Compound & Symmetry & System & Method & Work function [eV] \\
\hline
Pd3In & P63/mmc & (10-10) face, 9.8 Å slab & rVV10 & 4.89 \\